First-principles data

- Ti-decorated Σ11 (332)[11̄0] STGB of FCC Al, 0.89 solute atoms per nm²: r²SCAN (remark: this method missed its lab check) segregation energy from its most stable site in bulk Al (negative if bound) (most stable site) -0.11 eV